Computed values

Within r²SCAN on HSE06 geometries, C on As's site next to a vacancy of As in zinc-blende GaAs (space group F-43m) (charge -1, spin 1/2, about C1 symmetry, nucleus: Ga with 4 As at 2.45 to 2.46 Å, 4.14 Å from the atom with the most spin) (remark: this charge is never the stable one; the isotropic part lacks core polarization; in a test radical the isotropic part was over 25% off the all-electron value) is found to have an isotropic ⁶⁹Ga hyperfine coupling a of 149 MHz and an axial ⁶⁹Ga hyperfine coupling b (A∥ = a + 2b) of 6.47 MHz.

K_Ga in luzonite Ga0.75Al0.25As (ordered phase of the alloy) was studied in DFT (r2SCAN), where its Bader charge of the K atom (defect charge 0) equals 0.74 e, its Bader charge of the K atom (defect charge -1) equals 0.72 e and its Bader charge of the K atom (defect charge -2) equals 0.72 e.

an m-Hf0.5Zr0.5O2 (110) slab in vacuum (P21/c, 8 cation layers) (Hf and Zr on alternating planes, each surface covered with 3 HCl per 38 Å² cell) was studied in r²SCAN+rVV10 (remark: not checked against measurements; sensitive to the arrangement of H), where its mean bond length of Cl bound to 1 cation (at the face with the lower vacuum level) equals 2.50 Å, its mean Bader charge of Cl bound to 1 cation (at the face with the lower vacuum level) equals -0.66 e, its mean bond length of Cl bound to 2 cations (at the face with the lower vacuum level) equals 2.59 Å, its mean Bader charge of Cl bound to 2 cations (at the face with the lower vacuum level) equals -0.68 e, its mean bond length of O bound to 3 cations (at the face with the lower vacuum level) equals 2.08 Å and its mean Bader charge of O bound to 3 cations (at the face with the lower vacuum level) equals -1.29 e.

An F atom (bonded to C; F-C 1.30 Å; one of 4 alike) of intact adsorbed hexafluorobutadiene on amorphous Al2O3 with 7.2 F per nm² (coverage 0.90 per nm²) was studied in PBEsol ΔSCF on r²SCAN+rVV10 geometries (remark: its lab check passed, but had no case like this; one small patch, and a learned potential made the glass; the surface is metastable, as it has a lower form), where its core-level F 1s binding energy (from the vacuum level of the adsorbate-free surface, calibrated to one measured line) equals 694.74 eV.

Within r²SCAN+rVV10, the band of the Hf-Cl stretch of Cl bonded to Hf (mixed with the antisymmetric Hf-O stretch of OH bonded to two Hf; 2 modes per cell) at the reacting site before the step O-HfCl3* + H2O → O-HfCl2(OH)* + HCl (earlier: HfCl4 binds at O-H and loses Cl as HCl) on a-HfO2 surface at a coverage of 6.7 OH/nm² (slab model with a cell area of 1.2 nm²) (remark: one small patch, and a learned potential made the glass; less sure, as it couples to atoms that were held) is found to have a share of the named motion in the band of 46 %.

Within DFT-PBEsol, the band of the symmetric C-H stretch of CH3 bonded to Si (3 modes per cell) at the reacting site after the step SiHMe3 → SiMe3* + H* on clean (111) surface of iridium (slab model with a cell area of 1.0 nm²) (remark: the product may have lower forms) is found to have a mean length of the stretching bonds of 1.107 Å.

Within transition-state theory on HSE06-D3(BJ)//r²SCAN+rVV10 with a ωB97M-V cluster correction, the etch step Br2(g) → Br (on a further Si) + Br (on a further Si), with the surface's Si-Si parted (the first reaction of Br2 near the Si-Si back bond of (*Si)SiF3; once the site has reacted with 2 F2) on (2×1)-reconstructed Si(100) surface with each dimer atom capped by a single F (lateral cell size: 1.18 nm²) (remark: r2SCAN+rVV10 missed its lab check on barriers; another bond may react more easily) is found to have a log10 of the rate of crossing the barrier in s⁻¹ (from the gas at 1 Torr, per free site, 25 °C) of -6.8, a log10 of the rate of crossing the barrier in s⁻¹ (from the gas at 1 Torr, per free site, 250 °C) of -3.1, a log10 of the rate of crossing the barrier in s⁻¹ (from the gas at 1 Torr, per free site, 600 °C) of -1.0, a log10 of the rate constant of crossing the barrier in s⁻¹ (from the adsorbed state, 25 °C) of -0.2, a log10 of the rate constant of crossing the barrier in s⁻¹ (from the adsorbed state, 250 °C) of 5.0 and a log10 of the rate constant of crossing the barrier in s⁻¹ (from the adsorbed state, 600 °C) of 7.8.

Within BEEF-vdW on rev-vdW-DF2 geometries, an ordered monolayer of the carboxylic acid C19H38O2 (R-COOH → RCOO* + ½ H2, R = octadecyl) on bare Pd(111) (remark: this kind of calculation missed its lab check; r2SCAN+rVV10's magnetism here may be an artefact) is found to have a packing density with the lowest energy per molecule (out of 3.81, 4.36 and 5.09) of 3.81 molecules/nm².

a single Pd adatom on Ti(0001) was studied in RPBE (remark: the same calculation in r2SCAN+rVV10 missed its lab check on metal adatoms), where its adsorption energy from the free atom (negative if bound) equals -4.232 eV.

Within transition-state theory on r²SCAN+rVV10 with PBEsol's prefactor, a single Au adatom on the V(110) surface (remark: this method missed its lab check on barriers; the slab's magnetism may be an artefact) is found to have a rate per path of hopping in the easiest direction (25 °C) of 4.8e+06 s⁻¹, a rate per path of hopping in the easiest direction (100 °C) of 5.7e+07 s⁻¹, a rate per path of hopping in the easiest direction (250 °C) of 9.4e+08 s⁻¹ and a rate per path of hopping in the easiest direction (400 °C) of 4.5e+09 s⁻¹.

defect complex of C_O and H near the interface of amorphous HfO2 on amorphous In3GaZn2O8 (d_int = 2.5 Å (in a-In3GaZn2O8, from interface #1)) was studied in TASK (remark: one site in one model; the glass itself may hold the carrier; the passivant doesn't stay bonded at the defect; includes a wider rearrangement of the stack; its depth differs with its charge; the same calculation in HSE06 missed its lab check), where its transition level above valence band of amorphous In3GaZn2O8 (+7/+5) equals 1.45 eV, its transition level above valence band of amorphous In3GaZn2O8 (+5/+3) equals 1.71 eV and its transition level above valence band of amorphous In3GaZn2O8 (+3/-1) equals 1.62 eV.

The band of the wag of NH2 bonded to two Ru (2 modes per cell) at the reacting site after the step N2H4 → NH2* + NH2* (N2H4 dissociates at its N-N bond) on clean (0001) surface of ruthenium (slab model with a cell area of 1.0 nm²) was studied in rev-vdW-DF2 (remark: such values missed their lab check in r2SCAN+rVV10; the product may have lower forms), where its harmonic wavenumber (intensity-weighted mean) equals 690 cm-1.

Within PBE0-D3(BJ) on r²SCAN+rVV10 geometries, one N2 molecule in amorphous phase of Sc2O3 (at one cell's bottleneck, in a ring of 4 Sc and 4 O atoms, centred 1.25 Å from the nearest atom of the undisturbed glass, closest contact N to O 2.25 Å) (remark: not checked against measurements; a learned potential made the glass; bonds of the glass change; for the intact gas, which may also react with the glass; one of the path's saddles is unconfirmed, so the barrier may be too low; a lower path may be missing) is found to have a barrier to permeation (highest point of the easiest path through the glass, relative to the free gas) of 4.10 eV and a barrier to diffusion (highest point of the easiest path through the glass, relative to the lowest site) of 2.85 eV.

Within HSE06 at r²SCAN's lattice, the B_Ga–Cd_Ga center in hexagonal GaN (charge state -1, C1 symmetry) is found to have a bond length B-N (the shortest at the defect) of 1.577 Å.

Sc on Rh's site in RhAl (space group Pm-3m) was studied in RPBE on r²SCAN geometries (remark: not checked against measurements; may not be converged with the cell's size), where its solution energy (against bulk Sc and bulk Rh) equals 2.34 eV.

Within optB88-vdW on rev-vdW-DF2 geometries, an ordered monolayer of the amine C4H11N (R-NH2 → RNH2*, R = butyl) on (110) face of bare tantalum (grafting density 3.72 molecules/nm², 2 per simulation cell) (remark: this kind of calculation missed its lab check; such changes were mostly too negative; noisy by about 0.05 eV) is found to have a change in work function on coating of -2.59 eV.